DFT results

Within HSE06+D3(BJ), a freestanding sheet of BiGaSnTe (space group R3m) (number of layers: 1) is found to have a calculated band gap of 0.70 eV.